Calculated properties

compound	symmetry	system	theory	n-type DOS effective mass md* at the HSE06 level [mₑ]
ZnBPO	R3m	-	HSE06 with spin-orbit coupling where it matters, at 300 K	0.32
ZnGaPS	R3m	-	HSE06 with spin-orbit coupling where it matters, at 300 K	0.78
SrCdO2	R-3m	-	HSE06 with spin-orbit coupling where it matters, at 300 K	0.59
InAsS3	Pnma	carriers: electrons	HSE06 with spin-orbit coupling where it matters, at 300 K	1.15